GFN1-xTB (tight binding) gives WMo3S7Se (P3m1) (biaxially strained by -1% in the (0001) plane) (remark: doubtful: it relaxed to a cell whose proportions differ from the given one's by over 8%) a hole mass (harmonic mean over directions) of 0.851 m_e, an energy relative to the unstrained cell of 2.236 meV/atom and a mean in-plane stress, positive in tension of -2.036 GPa.